Calculations on Pb2Te2O7 (space group Cm) with DFT-r2SCAN yield a me* (DOS) of 1.4 mₑ, a NC (300 K) of 4.2e+19 cm^-3, an energy offset of the second conduction band from the first of 1.15 eV, a hole mass of 3.2 mₑ, a hole density-of-states effective mass of 4.7 mₑ and a valence band effective density of states Nv at 300 K of 2.5e+20 cm^-3.
With DFT-r2SCAN, we obtain for orthorhombic NaUO5B (space group Pbcm) a me* (DOS) of 21 mₑ, a NC (300 K) of 2.4e+21 cm^-3, an energy offset of the second conduction band from the first of 0.00 eV, a hole mass of 1.2 mₑ, a hole density-of-states effective mass of 3.6 mₑ and a valence band effective density of states Nv at 300 K of 1.7e+20 cm^-3.
Calculations on orthorhombic GePO4F (space group Pnma) with DFT-r2SCAN yield a me* (DOS) of 0.52 mₑ, a NC (300 K) of 9.3e+18 cm^-3, an energy offset of the second conduction band from the first of 1.32 eV, a hole mass of 3.9 mₑ, a hole density-of-states effective mass of 6.3 mₑ and a valence band effective density of states Nv at 300 K of 4e+20 cm^-3.
Calculations on trigonal TiAgNaCl6 (space group P312) with r²SCAN+rVV10 yield a me* (DOS) of 12 mₑ, a NC (300 K) of 1.1e+21 cm^-3, an energy offset of the second conduction band from the first of 0.05 eV, a hole mass of 3.5 mₑ, a hole density-of-states effective mass of 5.8 mₑ and a valence band effective density of states Nv at 300 K of 3.5e+20 cm^-3.
With r²SCAN+U, we obtain for Cs3Hg2NiF9 (space group P-3m1) a me* (DOS) of 0.44 mₑ, a NC (300 K) of 7.4e+18 cm^-3, a separation between the lowest conduction band and the next one of the same spin of 1.33 eV, a hole mass of 0.99 mₑ, a hole density-of-states effective mass of 2.1 mₑ and a valence band effective density of states Nv at 300 K of 7.9e+19 cm^-3.
With r²SCAN+rVV10, we obtain for triclinic C15H12F2O2 (space group P-1) a me* (DOS) of 11 mₑ, a NC (300 K) of 9.4e+20 cm^-3, an energy offset of the second conduction band from the first of 0.04 eV, a hole mass of 15 mₑ, a hole density-of-states effective mass of 12 mₑ and a valence band effective density of states Nv at 300 K of 1.1e+21 cm^-3.
With DFT-r2SCAN, we obtain for tetragonal Cu2Sr3O4Cl2 (space group I4/mmm) a me* (DOS) of 2.9 mₑ, a NC (300 K) of 1.2e+20 cm^-3, a separation between the lowest conduction band and the next one of the same spin of 0.00 eV, a hole mass of 0.52 mₑ, a hole density-of-states effective mass of 2.9 mₑ and a valence band effective density of states Nv at 300 K of 1.3e+20 cm^-3.
With DFT-r2SCAN, we obtain for PbSnF6 (space group R-3) a me* (DOS) of 0.70 mₑ, a NC (300 K) of 1.5e+19 cm^-3, an energy offset of the second conduction band from the first of 2.46 eV, a hole mass of 2.6 mₑ, a hole density-of-states effective mass of 7.1 mₑ and a valence band effective density of states Nv at 300 K of 4.7e+20 cm^-3.
With r²SCAN+rVV10, we obtain for Rb3Ac2NpSe6 (space group C2/m) a me* (DOS) of 0.86 mₑ, a NC (300 K) of 2e+19 cm^-3, a separation between the lowest conduction band and the next one of the same spin of 0.12 eV, a spin splitting between the conduction band edges of 0.14 eV, a hole mass of 9.2 mₑ and a hole density-of-states effective mass of 3.2 mₑ.
Calculations on cubic VTlCs2Br6 (space group Fm-3m) with r²SCAN+U+rVV10 yield a me* (DOS) of 12 mₑ, a NC (300 K) of 1e+21 cm^-3, a separation between the lowest conduction band and the next one of the same spin of 1.12 eV, a hole mass of 1.8 mₑ, a hole density-of-states effective mass of 2.4 mₑ and a valence band effective density of states Nv at 300 K of 9.4e+19 cm^-3.
With r²SCAN+rVV10, we obtain for orthorhombic PbRb3Cl5 (space group Pnma) a me* (DOS) of 5.9 mₑ, a NC (300 K) of 3.6e+20 cm^-3, an energy offset of the second conduction band from the first of 0.00 eV, a hole mass of 6.4 mₑ, a hole density-of-states effective mass of 7.8 mₑ and a valence band effective density of states Nv at 300 K of 5.5e+20 cm^-3.
Calculations on YAG (Al5Y3O12) (space group Ia-3d) with DFT-r2SCAN yield a me* (DOS) of 1.1 mₑ, a NC (300 K) of 2.9e+19 cm^-3, an energy offset of the second conduction band from the first of 0.24 eV, a hole mass of 3.5 mₑ, a hole density-of-states effective mass of 5.4 mₑ and a valence band effective density of states Nv at 300 K of 3.2e+20 cm^-3.